[r2SCAN] Zr8Co2Zn (C2/m): permittivity at 633 nm (ε1) = 1.5, permittivity at 633 nm (ε2) = 26
[r2SCAN] hexagonal diamond Si (No. 194): gap slope with pressure = -21.9 meV/GPa, calculated gap slope with log volume = 2.12 eV, calculated least direct gap slope with log volume = -2.98 eV, hydrostatic bulk modulus = 96.8 GPa; vs measured: Si (Fd-3m): pressure slope of the gap = -14.4 meV/GPa (298 K, indirect gap); Si (diamond, Fd-3m): bulk modulus = 98.8 GPa
[r2SCAN] Zr3S4 (No. 65): absorption of a small sphere in water (400 to 700 nm) = 40 μm²/μm³, absorption of a small sphere in water (700 to 1350 nm) = 5.3 μm²/μm³
[r2SCAN+rVV10] SnPb2BaBr8 (No. 10): mean electron mass = 0.65 m_e
[r2SCAN] Cu2SrP2 (No. 139): mean Bader basin volume (Sr) = 16.7 Å³, mean Bader basin volume (Cu) = 13.1 Å³, mean Bader basin volume (P) = 20.1 Å³
[r2SCAN] Ga4Zn (No. 69): states at the Fermi level per eV per atom of its element (Zn 3d) = 0.009, states at the Fermi level per eV per atom of its element (Ga 4s) = 0.11, states at the Fermi level per eV per atom of its element (Ga 4p) = 0.27
[r2SCAN] Ga3Zn4RhLa2 (No. 115): permittivity at 633 nm (ε1) = -6.5, permittivity at 633 nm (ε2) = 21
[r2SCAN] Ga5AgRu4 (No. 123): wavelength (dip in reflectance) = 440 nm, reflectance (dip in reflectance) = 38 %